Computed values

With SCAN, we obtain for Sc₂CuSi₂ in P4/mbm, No. 127 (lattice parameters set to Sc₂AgSi₂ values) a density of states within about 0.2 eV of the Fermi level of 0.472 states/eV per atom.

With WC, we obtain for Cu3Si2 in C2/m a density of states within about 0.2 eV of the Fermi level of 0.258 states/eV per atom.

Calculations on WMoN in Imma, No. 74 with r²SCAN yield a density of states within about 0.2 eV of the Fermi level of 0.487 states/eV per atom, a Drude plasma energy (mean over directions) of 4.966 eV and a resistivity times mean free path, ρλ (mean over directions) of 10.21 10⁻¹⁶ Ω m².

With HSEsol, we obtain for TaNbTiN₃ in Amm2, No. 38 (lattice parameters set to TaNbVN₃ values) a density of states within about 0.2 eV of the Fermi level of 0.351 states/eV per atom.

Calculations on Sr₂PdAgN in P4/mmm, No. 123 with mBEEF yield a density of states within about 0.2 eV of the Fermi level of 0.490 states/eV per atom.

With r²SCAN, we obtain for MoTi₂Al in Fm3̄m, No. 225 (lattice parameters set to MoMn₂Al values) a density of states within about 0.2 eV of the Fermi level of 0.649 states/eV per atom and a mean Fermi velocity of 3.451 10⁵ m/s.

With PBEsol, we obtain for TiPtAu in P4/nmm, No. 129 a density of states within about 0.2 eV of the Fermi level of 0.426 states/eV per atom, a shear modulus (Hill average) of 51.83 GPa, a Young's modulus (Hill average) of 143.1 GPa, an elastic constant C11 of 226.7 GPa, an elastic constant C12 of 213.2 GPa and an elastic constant C13 of 148.5 GPa.

With AM05, we obtain for Ir₂InGa in P4/mmm, No. 123 a density of states within about 0.2 eV of the Fermi level of 0.310 states/eV per atom and a mean Fermi velocity of 7.892 10⁵ m/s.